According to r²SCAN+rVV10, triclinic ordered Ba2SiTe2.5Se1.5 (space group P1) has a n(Ba 5p) per atom summed over filled states of 6.0, a DOS-weighted average of E − E_VBM over occupied Ba 5p states of -13.00 eV, a n(Si 3p) per atom summed over filled states of 2.5, a n(Te 5s) per atom summed over filled states of 1.8, a DOS-weighted average of E − E_VBM over occupied Te 5s states of -10.29 eV and a n(Te 5p) per atom summed over filled states of 4.9.
At the r²SCAN+rVV10 level, trigonal ordered Cs0.5K0.5SnBi (space group P3m1) shows a n(Sn 5p) per atom summed over filled states of 2.6, a DOS-weighted average of E − E_VBM over occupied Sn 5p states of -2.26 eV, a n(Bi 6s) per atom summed over filled states of 1.7, a DOS-weighted average of E − E_VBM over occupied Bi 6s states of -11.04 eV, a n(Bi 6p) per atom summed over filled states of 3.6 and a DOS-weighted average of E − E_VBM over occupied Bi 6p states of -2.45 eV.
According to r²SCAN+rVV10, triclinic C8H10Br2N6Zn (space group P-1) has a n(Zn 3d) per atom summed over filled states of 10, a DOS-weighted average of E − E_VBM over occupied Zn 3d states of -5.43 eV, a n(C 2p) per atom summed over filled states of 2.6, a DOS-weighted average of E − E_VBM over occupied C 2p states of -5.63 eV, a n(N 2p) per atom summed over filled states of 3.9 and a DOS-weighted average of E − E_VBM over occupied N 2p states of -4.84 eV.
According to r²SCAN, tetragonal ordered SrRh2In0.5Ga1.5 (space group P-4m2) has a n(Ga 4s) per atom summed over filled states of 1.3, an occupied Ga 4s band centre relative to EF of -6.61 eV, a n(Ga 4p) per atom summed over filled states of 2.1 and an occupied Ga 4p band centre relative to EF of -2.73 eV.
At the r²SCAN level, orthorhombic Y2CuSn3 (space group Fmmm) shows a n(Y 4d) per atom summed over filled states of 2.2, an occupied Y 4d band centre relative to EF of -2.20 eV, a n(Cu 3d) per atom summed over filled states of 9.7, an occupied Cu 3d band centre relative to EF of -3.59 eV, a n(Sn 5s) per atom summed over filled states of 1.3 and an occupied Sn 5s band centre relative to EF of -8.35 eV.
According to r²SCAN+U, Pb2Mn2O5 (space group Pnma) has a n(O 2p) per atom summed over filled states of 5.0 and a DOS-weighted average of E − E_VBM over occupied O 2p states of -3.27 eV.
According to r²SCAN, orthorhombic NaAs (space group P2_12_12_1) has a n(As 4s) per atom summed over filled states of 1.7, a DOS-weighted average of E − E_VBM over occupied As 4s states of -10.49 eV, a n(As 4p) per atom summed over filled states of 3.9 and a DOS-weighted average of E − E_VBM over occupied As 4p states of -2.52 eV.
According to r²SCAN, BaPd3O4 (space group Pm-3n) has a n(Ba 5p) per atom summed over filled states of 5.8, an occupied Ba 5p band centre relative to EF of -10.34 eV, a n(Pd 4d) per atom summed over filled states of 8.7, an occupied Pd 4d band centre relative to EF of -2.63 eV, a n(O 2p) per atom summed over filled states of 5.0 and an occupied O 2p band centre relative to EF of -3.86 eV.